At the r²SCAN level, Zr2Si3C3Sn2 [R3m] shows a density of states within about 0.2 eV of the Fermi energy of 0.444 states/eV per atom.

At the PBEsol level, AlIrPt [P3m1] (in the unit cell of PtCuAl) shows a density of states within about 0.2 eV of the Fermi energy of 0.360 states/eV per atom and an average electron speed at the Fermi level of 7.189 10⁵ m/s.

At the LDA level, PtHfCl₆ [P312] (at 3 gigapascals) shows a density of states within about 0.2 eV of the Fermi energy of 0.796 states/eV per atom.

At the AM05 level, NbTaC [P3m1] shows a density of states within about 0.2 eV of the Fermi energy of 0.306 states/eV per atom and an average electron speed at the Fermi level of 3.455 10⁵ m/s.